DFT results

Task: estimate the r²SCAN+rVV10 result for tetragonal AlGeNaO4 in I-4.
Answer: average volume per atom 14 Å^3/atom